wurtzite Al₀.₆₇Sc₀.₃₃N(0001) film sandwiched between two Mo(110) electrodes under short-circuit boundary conditions, 8 cation planes thick, ordered alloy with zigzag chains of the rarer cation, bcc Mo strained to fit the film, abrupt single-domain model, with 1/3 N removed for each outermost cation at its top interface, polarized away from the top interface, at the interface that the polarization points toward; r²SCAN+rVV10 (remark: not checked against measurements); interface distance d from the film's terminal cations to the electrode's first atomic layer: 2.59 Å; intralayer buckling of the electrode's 1st layer: 0.42 Å; Bader charge per unit area of the electrode half nearer the interface: -3.25 e/nm²; Bader atomic charge averaged over the film's outermost N atoms: -2.21 e; maximum height of the film's N atoms above its outermost cation plane: -0.34 Å
α-alumina, V_{O}–V_{O} complex, overall spin moment 1 μB when the defect charge is +3, 0 μB when it is +2; HSE06 (remark: one charge is never the lowest (negative U); a lower electronic state was found; the pair isn't bound at some charges; such values missed their lab check); FWHM at 0 K of the luminescence from electron capture by a centre of charge +3: 0.70 eV; free-to-bound emission linewidth at 0 K (hole capture in charge state +2): 0.71 eV